r²SCAN+rVV10 run on C12H10FN3O (P21) finished: oxygen electric field gradient (V_zz) = 23.8 ×10²¹ V/m², oxygen electric field gradient (EFG) asymmetry parameter = 0.50, O quadrupolar coupling constant C_Q (absolute value) = 14.7 MHz, highest ν_NQR(O) = 4.23 MHz, fluorine electric field gradient (V_zz) = 27.6 ×10²¹ V/m², fluorine electric field gradient (EFG) asymmetry parameter = 0.16
r²SCAN run on ZnPd2Ta (P4/mmm, tetragonal) finished: electronic density of states at the Fermi level N(E_F) = 0.46 per eV per atom